Formula & Space group & Functional & Near-Fermi-level density of states (DOS, window half-width ≈ 0.2 eV) [states/eV per atom] & Voigt–Reuss–Hill shear modulus [GPa] & Polycrystalline Young's modulus (Hill) [GPa] & Single-crystal elastic constant C11 [GPa] & Single-crystal elastic constant C12 [GPa] & Single-crystal elastic constant C13 [GPa] \\
\hline
LaScP$_2$ & R$\bar{3}$m & PBEsol & 0.148 & 51.10 & 128.5 & 150.5 & 48.22 & 63.73 \\